Computed values

CuAu-ordered Al0.5Ga0.5N [P-4m2] by HSE (remark: doubtful: it includes the strain energy of another functional's geometry) → ΔE_mix vs. F-43m GaN and F-43m AlN 0.970 meV atom⁻¹